We ran GGA-PBEsol on a neutral Pt-on-Pd antisite (site 2 of 5) in PtPd12Bi3 (space group P4/mmm) (32-atom cell, from the pure elements) and found that its formation energy E_f is 0.30 eV. When TiW3N4 (space group #44) is calculated with r2SCAN+D3(BJ), the density of electronic states g(E) within roughly 0.2 eV on either side of the Fermi level is 0.376 states/eV per atom.